| formula | case | theory | result |
|---|---|---|---|
| second intermediate in the aqueous cleavage of the Ge-Ge bond of GeH3-GeH3 (a cluster model of germanium) by F⁻ with NH4⁺ | 3 further explicit waters, etchant at 1 mol/L, its parts already together, direct path with no adduct; at this point: with the bond broken and a new group on the center | ωB97M-V/SMD//B3LYP-D4 | IAO partial charge of the central Ge 0.84 e; IAO charge q(Ge) of the leaving atom -0.39 e |
| the third intermediate in the aqueous cleavage of the Ge-Ge bond of Ge(OGeH3)3-GeH3 (a cluster model of germanium under its native oxide) by F⁻ | 3 further explicit waters, etchant at 1 mol/L, associative path; at this point: with the bond broken and a new group on the center | ωB97M-V/SMD//B3LYP-D4 | IAO partial charge of the central Ge 1.73 e; IAO charge q(Ge) of the leaving atom -0.38 e; Wiberg bond index of the newly formed Ge–F bond 0.45 |